DFT results

At the r²SCAN+U level, Pb2NiPuO8 (space group Cmmm) shows a volume of 13 Å³ per atom.
At the r²SCAN+rVV10 level, NaLiY₂Te₄ (sodium lithium yttrium telluride) (space group P2/m, no. 10) shows a volume of 30 Å³ per atom.
According to DFT (r2SCAN), Zr₂WGe₂ (zirconium tungsten germanide) (space group P4/mbm, no. 127) has a volume of 18 Å³ per atom.
At the DFT (r2SCAN) level, Sr₄Cu₃Ga intermetallic (space group Pmm2, no. 25) shows a volume of 29 Å³ per atom.
At the DFT (r2SCAN) level, YBiWO6 (space group P-31c) shows a volume of 14 Å³ per atom.
According to DFT (r2SCAN), Sr₄GdBiO₈ (strontium gadolinium bismuth oxide) (space group P2/m, no. 10) has a volume of 16 Å³ per atom.
At the r²SCAN+rVV10 level, Ga₂TaNb₂S₆ (gallium tantalum niobium sulfide) (space group R32, no. 155) shows a volume of 21 Å³ per atom.
At the r²SCAN+rVV10 level, CdAs₂ (cadmium arsenide) (space group P4₁2₁2, no. 92) shows a volume of 27 Å³ per atom.